r2SCAN ΔSCF on r2SCAN+rVV10 geometries gives a surface W atom (bonded to 10 W, and to Cl and B of the adsorbate; 0.1 Å above the adsorbate-free surface's top heavy atom; one of 3 alike) beside intact adsorbed BCl3 on bare W(110) (coverage 0.88 per nm²) (remark: its lab check passed, but had no case like this; at best metastable, as a reacted form is lower) a W 4f7/2 core-electron binding energy (CEBE) from E_F on a scale anchored to one measured line of 31.37 eV, a XPS chemical shift of W 4f7/2 from the substrate component of -0.02 eV, a W 4f7/2 CLS in the initial-state approximation, relative to the substrate peak of 0.14 eV and a W 4f7/2 core-level shift from the substrate line (final-state part only) of -0.16 eV.